{"compound": "BaO₈SrW₂", "space_group": "I-4m2, no. 119", "method": "r2SCAN + spin-orbit coupling", "valence spin splitting [meV]": 0.00, "conduction spin splitting [meV]": 0.00}
{"compound": "Ba₁₁Cd₆Sb₁₂", "space_group": "C2/m, no. 12", "method": "r2SCAN + spin-orbit coupling", "valence spin splitting [meV]": 0.00, "valence spin splitting coefficient α [eV Å]": 0.00, "conduction spin splitting [meV]": 0.00, "conduction spin splitting coefficient α [eV Å]": 0.00}
{"compound": "HgAu2O4", "space_group": "I41/a", "method": "r2SCAN + spin-orbit coupling", "valence spin splitting [meV]": 0.00, "valence spin splitting coefficient α [eV Å]": 0.00, "conduction spin splitting [meV]": 0.00, "conduction spin splitting coefficient α [eV Å]": 0.00}
{"compound": "Cl₆CsPbSc", "space_group": "P312, no. 149", "method": "r2SCAN + spin-orbit coupling", "valence spin splitting [meV]": 29, "conduction spin splitting [meV]": 120}